Computed values

fluorinated α-Al2O3(0001), with 10.2 F per nm², reaction Al* + 3 F* + 3 C2H6(g) → Al vacancy + Al(C2H5)3(g) + 3 HF(g) at a top Al atom (originally bonded to 3 F and 3 O), in a rebuilt form of the surface, 1.37 nm² cell | rev-vdW-DF2//r²SCAN+rVV10 (remark: r2SCAN+rVV10 missed its lab check on which materials etch; the starting site has a lower form; the surface has many rebuilt forms, and lower ones may exist) | overall energy of reaction per atom etched 10.02 eV
HfF<sub>4</sub>(100) surface, reaction Hf* + 4 F* + 2 H(Me2amd)(g) → Hf vacancy + HfF2(Me2amd)2(g) + 2 HF(g) (Me2amd = N,N'-dimethylacetamidinate) at a top Hf atom (originally bonded to 6 F), 1.52 nm² cell | ωB97M-V//r²SCAN+rVV10 (remark: r2SCAN+rVV10 missed its lab check on which materials etch) | overall energy of reaction per atom etched 4.21 eV